Computed values

[PBEsol] Pd7GaAs2 (space group I4/mmm, #139), point defect Pb_Ga, 1 in 5: DOS within ~0.4 eV of EF = 0.368 states/eV per atom
[HSE06] La2IrRh2Hg (space group C2/m, #12): formation energy per atom = -0.65 eV/atom
[PBEsol] Co9Ag7 (space group P3m1, #156), point defect Ni_Co (site 8 of 9), 11.1% Ni: DOS within ~0.4 eV of EF = 0.837 states/eV per atom, spin polarization near the Fermi level = -59.52 %, net magnetic moment of the simulation cell (spin only) = 14.28 μB, largest local magnetic moment (spin contribution) = 1.807 μB
[HSE06] BeCdHgTe3 (space group Cm), (010) surface, 8.7 Å film: average distance from each atom to its closest neighbor = 2.536 Å, slab thickness between the outermost nuclei = 7.111 Å, minimum nearest-neighbour distance = 2.373 Å
[r2SCAN] ScPd5Zn4(1 1 0) surface (space group P4/mmm, #123), 4.5 Å film: calculated band gap Eg = 0.00 eV
[vdW-DF3-opt2] Bi2AsSe (space group R-3m, #166), point defect As_Bi⁰, 28-atom cell, from the pure elements (remark: doubtful: it includes the strain energy of another functional's geometry): E_form = 0.46 eV
[r2SCAN] Ni2AuSn2(11-20) surface (space group P3m1, #156), 6.4 Å film (remark: doubtful): DOS within ~0.2 eV of EF = 0.590 states/eV per atom
[OFR2] D0c Pt3Al, point defect Ni_Al, 25% Ni: DOS within ~0.4 eV of EF = 0.869 states/eV per atom, spin polarization near the Fermi level = -14.03 %, net magnetic moment of the simulation cell (spin only) = 1.377 μB, largest local magnetic moment (spin contribution) = 0.877 μB
[HSE06] TiPdNi4 (space group F-43m), neutral Pd-on-Ti antisite, 24-atom cell, from the pure elements (remark: doubtful: it includes the strain energy of another functional's geometry): E_form = 2.73 eV
[N12] Mg3MoN3 (space group Cmcm, #63): calculated HOMO-LUMO energy gap ΔEHL = 0.000 eV
[HISS] Ba2CaCr2O6 (space group I4/mmm, #139), point defect V_Ba⁰, 44-atom cell: calculated HOMO-LUMO energy gap ΔEHL = 0.841 eV, net magnetic moment of the simulation cell (spin only) = 22 μB, largest local magnetic moment (spin contribution) = 2.519 μB
[r2SCAN+D3(BJ)] AgSbSe3 (space group C2/m): DOS within ~0.4 eV of EF = 0.413 states/eV per atom
[r2SCAN] Ti6InBi (space group Amm2, #38), point defect In_Ti⁰ (site 4 of 4), 32-atom cell: average outward movement of the atoms coordinating the defect site = 0.032 Å, maximum host-atom displacement = 0.194 Å
[r2SCAN] Zr2NbMo3N6 (space group P312, #149), point defect Sn_Zr (site 1 of 2), 1 in 6: DOS within ~0.4 eV of EF = 0.364 states/eV per atom
[LDA] ZrW2MoSe8 (space group Pmm2, #25) (remark: doubtful: it includes the strain energy of another functional's geometry): formation energy per atom = -0.71 eV/atom
[PBEsol] Y2FeCo3 (space group P63/mmc, #194) (remark: without LO-TO splitting): top zone-centre optical mode = 244 cm^-1
[BLYP] SnPtO4 (space group P2/m, #10), point defect V_Sn⁰, 24-atom cell (remark: doubtful): net magnetic moment of the simulation cell (spin only) = 2.08 μB
[PBEsol] Sr2Sb2Te(1 0 0) surface (space group I4/mmm, #139), 6.4 Å film: electron work function = 3.83 eV
[r2SCAN] TiNi2Si6(10-10) surface (space group P-3m1, #164), 9.6 Å film: γ_surf = 1.53 J/m2
[vdW-DF-cx] In2Al4PSb5 (space group P1, #1), point defect V_In⁰ (next to 1 P and 3 Sb), 24-atom cell, from the pure elements (remark: doubtful: it includes the strain energy of another functional's geometry): E_form = 2.23 eV
[PET-OMAD-S (machine-learned potential)] Zn6Se5Te (space group P31m, #157): G_Hill = 26.47 GPa, Hill Young's modulus EH = 69.11 GPa, C11 = 96.43 GPa, C12 = 45.62 GPa, C13 = 33.40 GPa, C33 = 115.5 GPa
[r2SCAN0] TiSnS4 (space group P3m1), neutral S interstitial, 36-atom cell: calculated max. energy gap near EF = 1.792 eV, calculated HOMO-LUMO energy gap ΔEHL = 1.792 eV
[r2SCAN+D3(BJ)] Hf2VSnSe8 (space group P2/m, #10), 2D sheet, 1 layer (remark: not the ground state): average distance from each atom to its closest neighbor = 2.598 Å, vertical distance between the top and bottom atoms = 3.237 Å, a-axis length = 6.384 Å, cell parameter along the b axis = 7.480 Å
[r2SCAN] rocksalt CeO(0 0 1) surface, 12.3 Å film: electron work function = 2.36 eV
[BEEF-vdW] Sr2GaAl7 (space group P-4m2, #115), point defect Al_Ga⁰, 40-atom cell: DOS within ~0.4 eV of EF = 0.268 states/eV per atom
[HISS] cubic inverse perovskite Ba3SnN, point defect Ge_Sn, 1 in 8: DOS within ~0.4 eV of EF = 1.040 states/eV per atom
[PBEsol] Sr2CN2ClBr (space group Cm), Ga substituting for C, 25% Ga: net magnetic moment of the simulation cell (spin only) = 1 μB, largest local magnetic moment (spin contribution) = 0.324 μB
[HSE06] LaAu2, thin (110)-oriented layer, about 8 Å thick, with Cu for the outermost Au: DOS within ~0.2 eV of EF = 0.652 states/eV per atom
[HSE06@PBE] Li2SiO3(1 1 0) surface (space group Cmc21, #36), 4.7 Å film: calculated band gap Eg = 5.45 eV
[mBEEF] Pd2Au2Al (space group I4/mmm, #139): DOS within ~0.2 eV of EF = 0.285 states/eV per atom
[HSE06] ScYAsBi (space group R3m, #160): calculated band gap Eg = 0.00 eV
[WC] Ba2SnTe3 (space group C2/c), (001) surface, 9.0 Å film: CBM depth below vacuum = 1.89 eV